Compound; Case; Functional; Remark; Bond dissociation energy (BDE) at 0 K [eV]
gas-phase dissociation InBr3(PMe3) → InBr2(PMe3) + Br; -; ωB97M-V//ωB97X-D3(BJ); not checked against measurements; 3.46
gas-phase dissociation Rh(C5Me5)(C2H4) → Rh(C2H4) + C5Me5; -; r2SCAN-D4//ωB97X-D3(BJ); not checked against measurements; 3.28
gas-phase dissociation Rh(hfac)(CO)2 → Rh(hfac)(CO) + CO; hfac: hexafluoroacetylacetonato; r2SCAN-D4//ωB97X-D3(BJ); not checked against measurements; 2.49
gas-phase dissociation HfI(NMe2)2 → Hf(NMe2)2 + I; -; ωB97M-V//ωB97X-D3(BJ); not checked against measurements; 3.59
the gas-phase dissociation Zr(iPr)Cl3 → ZrCl3 + iPr; -; r2SCAN-D4//ωB97X-D3(BJ); not checked against measurements; 2.49
the gas-phase dissociation WO2(OiPr)2 → WO(OiPr)2 + O; -; r2SCAN-D4//ωB97X-D3(BJ); not checked against measurements; 7.32
gas-phase dissociation Hacac → CH3C(OH)CHCO + CH3; parent molecule: acetylacetone (enol); B2GP-PLYP-D3(BJ)//ωB97X-D3(BJ); not checked against measurements; 3.69
the gas-phase dissociation TiF2Cl2 → TiF2Cl + Cl; -; ωB97M-V//ωB97X-D3(BJ); not checked against measurements; 3.77
the gas-phase dissociation SiH3CH2SiH2Me → SiH3CH2SiHCH3 + H; parent molecule: 1,3-disilabutane; r2SCAN-D4//ωB97X-D3(BJ); not checked against measurements; 3.74
bond scission in a free InH(OH2) molecule to form InH and H2O; -; CCSD(T)//ωB97X-D3(BJ); not checked against measurements; 0.24
gas-phase dissociation AsCl2(NHMe) → AsCl2 + NHMe; -; B2GP-PLYP-D3(BJ)//ωB97X-D3(BJ); not checked against measurements; 2.79
gas-phase dissociation Co(CO)(NO)(CNMe) → Co(NO)(CNMe) + CO; CNMe: methyl isocyanide; ωB97M-V//ωB97X-D3(BJ); "not checked against measurements; spin-contaminated"; 1.21
vapor-phase elimination of atomic Cl from InCl3(OH2) to give InCl2(OH2); -; r2SCAN-D4//ωB97X-D3(BJ); not checked against measurements; 3.77
gas-phase dissociation MeCH=NH → CH2CHNH + H; parent molecule: ethanimine; ωB97M-V//ωB97X-D3(BJ); not checked against measurements; 3.89
vapor-phase elimination of atomic F from AlHF to give AlH; -; CCSD(T)//ωB97X-D3(BJ); not checked against measurements; 5.27
gas-phase dissociation Fe(C4H6) → Fe + 1,3-C4H6; ligand: butadiene; PBE0-D3(BJ)//ωB97X-D3(BJ); not checked against measurements; 1.18